[CHGNet 0.3.0 (machine-learned potential)] CdHgTe₂ [P4̄m2, #115], under 1 GPa: frequency of the lowest Γ-point optical mode (negative values denote imaginary frequencies) = 15.66 cm^-1